First-principles data

HSE06+D3(BJ) gives Y6S3Te5Se [No. 8] (remark: doubtful: it includes the strain energy of another functional's geometry) an energy of mixing from Y2SSe2 and Y2STe2 in the R3m structure of 13.55 meV/atom. HSE06+D3(BJ) gives Y2STeSe [Cm] (remark: doubtful: it includes the strain energy of another functional's geometry) an energy of mixing from Y2SSe2 and Y2STe2 in the R3m structure of 16.63 meV/atom.